First-principles data

Crystal & Case & Method & Result \\
\hline
Si(111) terminated with one H per outermost Si atom & etch step (*Si)3SiH + HCl(g) → (*Si)3SiCl + H2(g) (HCl replacing H), 1.15 nm^2 surface supercell & r²SCAN+rVV10 & ZPE correction to the activation energy from the adsorbed state -0.03 eV; ZPVE correction to the saddle-point energy relative to isolated reactants -0.01 eV; ΔZPE_ads (before reaction) 0.02 eV; ΔE$_{ZPE}$ for the reaction, from isolated reactants to isolated products -0.08 eV \\
silanol-terminated alpha-cristobalite SiO$_{2}$ (101) surface, 4.9 OH nm⁻², all single silanols & etch step (*CH2)(*O)2SiF + HCl(g) → (*O)2SiClF + *CH3 (HCl breaking the Si-C back bond; CH2 in place of one of the site's O neighbours), 1.63 nm^2 surface supercell & r²SCAN+rVV10 & ZPE correction to the activation energy from the adsorbed state -0.02 eV; ZPVE correction to the saddle-point energy relative to isolated reactants 0.04 eV; ΔZPE_ads (before reaction) 0.06 eV; zero-point energy correction to the reaction energy, from separated reactants to product 0.16 eV \\